1. Si in place of Al at the 180° domain wall on (21-30) in wurtzite AlN, an IDB* with a kink every 2½ cells, whose step moves those kinks, charge +1, one defect per 82 Å² of wall: PBEsol on r2SCAN+rVV10 geometries (remark: not checked against measurements) domain-wall propagation barrier in the absence of the defect, at equal wall area 0.940 eV
2. gas-phase dissociative electron attachment e⁻ + InMe2(NHMe) → InMe(NHMe) + CH3⁻: PBE0-D3(BJ)//ωB97X-D3(BJ) (remark: not checked against measurements) thermochemical threshold E_th(0 K) 2.70 eV
3. the aqueous cleavage of the Si-Ge bond of SiH2(GeH3)-GeH3 (a cluster model of SiGe) by F⁻, 3 further explicit waters, etchant at 1 mol/L, associative path: ωB97M-V/C-PCM//B3LYP-D4 (remark: this method missed its lab check; no saddle was found, so a constrained structure stands in for it) G_rel(TS2) at 25 °C (Si–Ge bond rupture, isolated reactants = 0) 68.1 kJ mol⁻¹, free energy of the Si–O bond-forming transition state TS3 relative to the isolated reactants at 25 °C 67.8 kJ mol⁻¹
4. individual Ag atom on the (111) surface of Pd: PBEsol closest Pd separation at the energetically most favourable adsorption site 2.66 Å, Δz from the clean surface's topmost atom, at the most stable binding site 2.10 Å, Bader charge at the most stable site 0.18 e, abs(μ_spin) on the adatom (Hirshfeld, lowest site) 0.00 Bohr magnetons, hcp−fcc hollow-site energy difference 0.033 eV
5. the aqueous oxidation of the Si-Ge bond of SiH2(OH)-GeH3 (a cluster model of SiGe) by peracetic acid, 3 further explicit waters, etchant at 1 mol/L, multistep oxidation: ωB97M-V/SMD//B3LYP-D4 (remark: this method missed its lab check) product complex (PC) electronic energy relative to infinitely separated reactants -512.3 kJ mol⁻¹
6. gas-phase dissociative electron attachment e⁻ + GaMe2(nPr) → GaMe2 + nPr⁻: PBE0-D3(BJ)//ωB97X-D3(BJ) (remark: not checked against measurements) thermochemical threshold E_th(0 K) 3.11 eV
7. monoclinic (P21/c) ZrO2 with Bi on 12.5% of the cation sites and compensating vacancies on 3.12% of the O sites, stress-free, one quasi-random Zr28Bi4O62 cell: HSE06 on r2SCAN+rVV10 geometries (remark: not checked against measurements; the monoclinic phase is strongly distorted) offset of the highest occupied level from that of the polar Pca2_1 phase, aligned at the anions 0.15 eV, conduction-band-minimum shift from the polar Pca21 phase's value, anion-aligned 0.16 eV
8. aqueous equilibrium [HfF5(H2O)2]⁻ + F⁻ ⇌ [HfF6]²⁻ + 2 H2O: ωB97M-V/SMD//B3LYP-D4 with 12 explicit outer waters plus a DLPNO-CCSD(T) correction found without them (remark: the same calculation in ωB97M-V/SMD missed its lab check; the method's mean absolute error on like measurements is 2.3 log units) log stability constant (log₁₀ K) at 25 °C 3.9
9. (101) face of alpha-cristobalite SiO₂ carrying 4.9 hydroxyls per square nanometre as single silanols, surface O atom (bonded to Si, and to B of the adsorbate; 0.3 Å below the adsorbate-free surface's top heavy atom) beside the adsorbed product of the step O-BCl2* + NH3 → O-BCl(NH2)* + HCl (earlier: BCl3 binds at O-H and loses Cl as HCl), coverage 0.61 per nm²: r2SCAN+rVV10 (remark: the product may have lower forms) bonded O–Si distance 1.61 Å, substrate–adsorbate bond distance d(O–B) 1.34 Å
10. adsorbed CH₂NC on Al/Rh-terminated RhAl(110): RPBE//rev-vdW-DF2 (remark: the same calculation in rev-vdW-DF2 missed its lab check) formation energy E_f with respect to gaseous CH₄, NH₃ and H₂ 4.48 eV
11. amorphous Ga-Zn oxide (Ga:Zn = 2:1), Zn atom (bonded to 4 O at 1.90 to 2.07 Å), defect-free, quenched sample 2: LAK on r2SCAN geometries (remark: such values missed their lab check; a learned potential made the glass) ⁶⁷Zn NMR quadrupolar coupling parameter C_Q -17.5 MHz
12. F/Si(100)-(2×1) with F-Si-Si-F dimers, etch step (*Si)2(*SiF)SiF + H2O(g) + H2O(g) → (*Si)2(*SiF)Si(OH) + HF(g) + H2O(g) (H2O replacing F, with a second H2O as the proton's relay), 1.18 nm² cell: HSE06-D3(BJ)//r2SCAN+rVV10 with a CCSD(T) cluster correction (remark: r2SCAN+rVV10 missed its lab check on barriers; the saddle covers only part of the step) barrier height ΔE‡ above the adsorbed pre-reaction complex 0.59 eV, transition state energy E_TS referenced to the free reactants -0.40 eV, reverse activation barrier with respect to the adsorbed final state 0.27 eV, overall activation energy (maximum energy rise from any state to any later state, desorption included) 1.27 eV
13. the gas-phase reaction SiMe2(OMe)2 + H2O → SiMe(OH)(OMe)2 + CH4: transition-state theory on CCSD(T)//PBE0-D3(BJ) (remark: not checked against measurements; the barrier from the reactants' complex may be much higher) base-10 logarithm of the per-molecule reaction rate in s⁻¹ at 200 °C and p(co-reactant) = 100 Pa -18.7, base-10 logarithm of the per-molecule reaction rate in s⁻¹ at 300 °C and p(co-reactant) = 100 Pa -15.1, base-10 logarithm of the per-molecule reaction rate in s⁻¹ at 400 °C and p(co-reactant) = 100 Pa -12.6
14. cubic Ru (Fm3̄m, #225), Li_Ru at the (111) CTB: PBEsol on r2SCAN geometries (remark: not checked against measurements; the reference site may not be converged) segregation energy at the site closest to the fault plane (negative = bound) -0.008 eV, E_seg at the most stable site near the fault, negative for binding -0.127 eV
15. gas-phase ionizing electron–CF₃CH₂ collision yielding H + CF₃CH⁺ + 2e with the ion in a rearranged structure, parent molecule: 2,2,2-trifluoroethyl radical: B2GP-PLYP-D3(BJ)//ωB97X-D3(BJ) (remark: not checked against measurements) thermochemical threshold E_th(0 K) 12.40 eV
16. baddeleyite-type HfO₂, Cr substituting for Hf (CrHf), charge -1, spin 3/2, about C1 symmetry, nucleus: Hf with 7 O at 2.04 to 2.24 Å, 3.09 Å from the atom with the most spin: PBEsol on HSE06 geometries Voronoi spin population of the atom 0.004 electrons
17. cubic Ir (Fm3̄m, #225), in tension along [110], other stresses relaxed: PBEsol (remark: past the first instability in r2SCAN) true axial stress σ_t under 8.8% tensile strain 30.9 GPa, true axial stress σ_t under 10% tensile strain 31.5 GPa, true axial stress σ_t under 11.2% tensile strain 31.2 GPa, true axial stress σ_t under 12.5% tensile strain 29.8 GPa
18. ZrO₂ (polar orthorhombic Pca2₁) doped with Mg on 3.12% of the cation sublattice and charge-balanced by vacancies on 1.56% of O sites, (111) film at 0% biaxial strain, one quasi-random Zr31MgO63 cell, uniform polarization reversal with the polar and spacer layers swapping roles: PBEsol (remark: the same calculation in r2SCAN+rVV10 missed its lab check; real films switch at far lower fields) homogeneous-switching coercive field from the path's steepest slope, forward 8.9 MV/cm, E_c (intrinsic, max. path slope, backward) 6.9 MV/cm
19. reaction acac* → CH3C(O)CHC(CH2)O* + H* on Si-terminated PtSi(011) (axes b < a < c), acac: acetylacetonate: harmonic transition-state theory on r2SCAN+rVV10//rev-vdW-DF2 (remark: the same calculation in rev-vdW-DF2 missed its lab check on barriers) log10 k_fwd (s⁻¹) at 200 °C 9.1, log10 k_fwd (s⁻¹) at 300 °C 9.5, log10 k_fwd (s⁻¹) at 400 °C 9.9, 300 °C reverse rate constant per site at unit coverages, log10(k/s⁻¹) 3.5
20. 4H-SiC (space group P6₃mc) with 1.56% of the C atoms replaced by Sb (7.6×10²⁰ cm⁻³), periodic array of neutral dopants, site beside 4 Si (hexagonal), at the undoped r2SCAN lattice, site symmetry 3m, no spin-orbit coupling: TASK on r2SCAN geometries (remark: not checked against measurements; another form is close in energy, and other methods may prefer it) Fermi energy referenced to the CBM (RBA, dopant-free host, same electron density) 0.336 eV, density of states at E_F with the host bands unperturbed and E_F shifted to give the same electron concentration 5.2e+21 per eV per cm³
21. Σ59 (7-13)[11-2] symmetric tilt grain boundary in fcc Ag: r2SCAN d_min(Ag-Ag) 2.63 Å
22. gas-phase reaction MoOF2 → MoOF + F: r2SCAN-D4//PBE0-D3(BJ) ΔH_298K of reaction 544.6 kJ mol⁻¹
23. cubic BN (F4̄3m, #216), in tension along [110], other stresses relaxed: r2SCAN (remark: past the first instability in r2SCAN) interatomic distance of the most elongated B-N neighbor pair at 15% strain in tension 1.724 Å, interatomic distance of the most elongated B-N neighbor pair at 17.5% strain in tension 1.754 Å, interatomic distance of the most elongated B-N neighbor pair at 20% strain in tension 1.785 Å, interatomic distance of the most elongated B-N neighbor pair at 22.5% strain in tension 1.819 Å, interatomic distance of the most elongated B-N neighbor pair at 25% strain in tension 1.852 Å, interatomic distance of the most elongated B-N neighbor pair at 27.5% strain in tension 1.888 Å
24. amorphous Si2N2O, reaction Si-O + H2 → Si-H + H-O of one molecule with one Si-O bond, at one 1.6 Å bond picked as typical, with the attacked Si bonded to 3 O and 1 N, and the leaving O to 2 Si at an angle of 145° to the bond: PBE0-D3(BJ) on r2SCAN+rVV10 geometries (remark: barely checked against measurements; a learned potential made the glass; other bonds change too; probably about 0.2 eV too low, to judge by coupled cluster on molecules; the attacked bond doesn't fully break) transition-state energy relative to the gas-phase molecule and pristine glass 2.79 eV, ΔE‡ relative to the molecule's lowest minimum beside the bond 2.91 eV
25. the gas-phase dissociation PtOBr → PtO + Br: r2SCAN-D4//ωB97X-D3(BJ) (remark: not checked against measurements; a ground state's spin is unsure) bond dissociation energy at 0 K 3.04 eV
26. unpassivated TiC(100) surface, etch step HBr(g) → Br (on 1 Ti) + H (on 1 C) (HBr breaking its H-Br bond), 1.21 nm² cell: rev-vdW-DF2//r2SCAN+rVV10 (remark: not checked against measurements) energy of reaction, separated reactants to product -1.22 eV
27. uncharged 180° domain wall in an NbOI2-type monolayer of NbOBr2, at +4% strain along the metal-oxygen chain axis with the other axis held, started within a pair of chains, two walls per 2 cells: r2SCAN+rVV10 (remark: not checked against measurements; the wall may be at a saddle, and functionals differ widely) DW energy E_DW (negative if the striped state is preferred) 2.81 meV/Å, max. polar off-centering between DWs divided by the monodomain value 0.99
28. amorphous InGaZnO4 of low density (5.53 g/cm³), Ga atom (bonded to 4 O; 3.92 Å from the defect) at an O vacancy holding one H (charge -1; as H on metal; the missing O was bonded to 1 In, 1 Ga and 2 Zn; nearest metals Ga at 1.9 Å, Zn at 2.0 Å, In at 2.2 Å, Zn at 2.7 Å and Ga at 3.5 Å): LAK on r2SCAN geometries (remark: such values missed their lab check; a learned potential made the glass; it may ionize in a larger cell; metals trap two of the electrons, and in HSE06 such forms are almost never as stable as charge +1) gallium-71 quadrupolar coupling C_Q 10.9 MHz
29. reaction Mo((CH3)3CN)2(N(CH3)2)2(g) + 12 HCOOH(g) → Mo(s) + 24 CO(g) + 27 H2(g) + 2 N2(g): optB88-vdW//rev-vdW-DF2 (remark: this method missed its lab check, putting depositions too far uphill) ΔE_elec of reaction 33.26 eV, free energy of reaction, ΔG_r, at 200 °C and a partial pressure of 1 bar for each gas 0.55 eV, free energy of reaction, ΔG_r, at 300 °C and a partial pressure of 1 bar for each gas -4.85 eV, free energy of reaction, ΔG_r, at 400 °C and a partial pressure of 1 bar for each gas -10.29 eV
30. amorphous In2O3, O atom (bonded to 4 In; 3.39 Å from the defect) at interstitial H (charge -1; as a hydroxyl; nearest metals In at 2.3 Å, In at 2.6 Å, In at 2.7 Å, In at 2.8 Å and In at 3.0 Å): HSE06 on r2SCAN geometries (remark: such values missed their lab check; a learned potential made the glass; it may ionize in a larger cell; metals trap two of the electrons, and in HSE06 such forms are almost never as stable as charge +1; includes a lasting rearrangement of the glass; the sign means little, as η is near 1) ¹⁷O quadrupole coupling constant (C_Q) -2.21 MHz
31. C2/m CuAl(010) / 4 atomic planes of hcp Ru(0001) / C2/m CuAl(010) junction, listed from the bottom up, matched at 1:11:1 surface cells, strained by up to 3.5%, each crystal's close-packed rows turned from the last one's by 5° then 5°: LAK + Landauer transport (remark: the same calculation in r2SCAN missed its lab check on sharp joins of pure metals; an idealized interface) ASR (area-specific resistance) 3.63 fΩ m², average probability of electron reflection 69.3 %, specific Landauer conductance (per unit area) 0.1910 ×10¹⁵ S/m²
32. AlN (wurtzite), Sc content 27.1% of cation sites, (0001) film at 0% biaxial strain, one quasi-random Al35Sc13N48 cell: r2SCAN+rVV10 (remark: the same calculation in HSE06 missed its lab check) calculated band gap (counting any defect levels) 3.92 eV